Calculated properties

We ran DD-PBE0 on HSE06 geometries on a K substitutional on Ga in gallium nitride (charge -1, spin 1/2, about Cs symmetry, nucleus: Ga with 4 N at 1.93 to 1.96 Å, 1.96 Å from the atom with the most spin) (remark: the isotropic part lacks core polarization) and found that its ⁶⁹Ga isotropic hyperfine coupling is -74.8 MHz and its axial hyperfine coupling constant b of ⁶⁹Ga (with A∥ = a + 2b) is -2.45 MHz.
When a Li substitutional on Ga paired with a Hf substitutional on Ga in monoclinic gallium oxide (charge 0, spin 1/2, on the Ga site with 6 O at a mean 2.00 Å and the Ga site with 6 O at a mean 2.00 Å, about C1 symmetry, nucleus: Ga with 6 O at 1.93 to 2.06 Å, 2.06 Å from the atom with the most spin) is calculated with r2SCAN on HSE06 geometries (remark: the isotropic part lacks core polarization; in a test radical the isotropic part was over 25% off the all-electron value), the ⁶⁹Ga isotropic hyperfine coupling is -45.5 MHz and the axial hyperfine coupling constant b of ⁶⁹Ga (with A∥ = a + 2b) is -0.71 MHz.
We ran r2SCAN on HSE06 geometries on a P vacancy paired with a Cd substitutional on Ga in gallium phosphide (charge +1, spin 1/2, about Cs symmetry, nucleus: Ga with 4 P at 2.36 to 2.39 Å, 3.68 Å from the atom with the most spin, mean of 2 alike, the lower in isotropic coupling's size of 2 such) (remark: this charge is never the stable one; the isotropic part lacks core polarization; in a test radical the isotropic part was over 25% off the all-electron value) and found that its ⁶⁹Ga isotropic hyperfine coupling is 15.3 MHz and its axial hyperfine coupling constant b of ⁶⁹Ga (with A∥ = a + 2b) is 2.11 MHz.
We ran r2SCAN on HSE06 geometries on a Ga-on-As antisite paired with an As-on-Ga antisite in gallium arsenide (charge +1, spin 1/2, about Cs symmetry, nucleus: Ga with 4 As at 2.45 to 2.47 Å, 6.17 Å from the atom with the most spin, mean of 2 alike) (remark: probably depends on the cell's size; sensitive to the k-mesh; the isotropic part lacks core polarization; in a test radical the isotropic part was over 25% off the all-electron value) and found that its ⁶⁹Ga isotropic hyperfine coupling is 14.7 MHz and its axial hyperfine coupling constant b of ⁶⁹Ga (with A∥ = a + 2b) is 6.62 MHz.